Computed values

We ran r²SCAN on Al6RhLa (space group P4/mmm) and found that its resistivity times mean free path along worst axis is 26.1 ×10⁻¹⁶ Ω m².